Simulation summary

We ran PBEsol on HSE06 geometries on interstitial Pt in wurtzite GaN [P63mc] (charge +1, spin 1/2, about C1 symmetry, nucleus: Ga with 4 N at 1.90 to 1.95 Å, 3.6 Å from the atom with the most spin) and found that its nuclear quadrupole coupling constant (NQCC) of gallium-69 is -8.38 MHz and its spin-up minus spin-down electron count in the atom's Voronoi cell is 0.005 electrons. When a defect pair of a Zn-on-Ga substitution and a Zn-on-Ga substitution in β-gallium oxide (charge -1, spin 1/2, on the Ga site with 4 O at a mean 1.84 Å and the Ga site with 4 O at a mean 1.84 Å, about Cs symmetry, nucleus: Ga with 6 O at 1.89 to 2.11 Å, 3.54 Å from the atom with the most spin) is calculated with HSE06, the nuclear quadrupole coupling constant (NQCC) of gallium-69 is -18.6 MHz, the EFG asymmetry (V<sub>xx</sub> − V<sub>yy</sub>)/V<sub>zz</sub> is 0.39 and the spin-up minus spin-down electron count in the atom's Voronoi cell is -0.001 electrons.